InGaZnO4 (R3m) with W on 4% of the Zn sites (4.9×10²⁰ cm⁻³), crystal with Ga and Zn in separate layers, periodic array of neutral dopants, at the undoped r2SCAN lattice, site symmetry 3m, no spin-orbit coupling by DFT-r2SCAN (remark: not checked against measurements) -> first moment of the lowest minority-spin W d conduction-band level above the VBM 4.22 eV, lower edge of the lowest minority-spin W d band in the conduction band relative to the VBM 4.15 eV, top of the lowest minority-spin W d level in the conduction band above the valence band edge 4.33 eV, filling fraction of the lowest-lying minority-spin W d state in the conduction band 0.0 %, share on W of the lowest minority-spin W d level in the conduction band 53 %
orthorhombic Pmc2₁ MgZnO2 with W at 2.6×10²¹ cm⁻³ on 12.5% of Zn sites, ordered alloy, periodic array of neutral dopants, at the undoped r2SCAN lattice, site symmetry m, no spin-orbit coupling by LAK on r²SCAN geometries (remark: not checked against measurements; the host is distorted throughout the cell; another form is close in energy, and other methods may prefer it; the valence band edge is ill-defined) -> first moment of the lowest minority-spin W d conduction-band level above the VBM 5.31 eV, lower edge of the lowest minority-spin W d band in the conduction band relative to the VBM 4.68 eV, top of the lowest minority-spin W d level in the conduction band above the valence band edge 6.14 eV, filling fraction of the lowest-lying minority-spin W d state in the conduction band 0.0 %, share on W of the lowest minority-spin W d level in the conduction band 61 %